Simulation summary

With DFT (PBE), we obtain for Sr2RuSnO6 [I4/m] (remark: not the ground state) a lattice constant a of 5.676 Å, a lattice constant c of 8.195 Å, a density of 6.176 g/cm³, a mean distance to the nearest neighbour of 2.133 Å and a mean distance from Sr to its 8 nearest neighbours of 2.705 Å.
Calculations on a beta-potassium bismuth sulfide(11-20) slab (10.4 Å film) with DFT (PBE) yield an electron affinity of 3.15 eV.
When SiO2 (amorphous) is measured, the ionisation energy is 9.4 eV. With DFT-LDA, we obtain for a (110) slab of orthorhombic tridymite (silica) [C2221, #20] (4.4 Å film) an ionization potential of 8.37 eV.
Calculations on an ordered Ga0.5Al0.5P(11-20) slab [P3m1, #156] (7.7 Å film) with HSE06@PBE yield an electron affinity of 3.65 eV.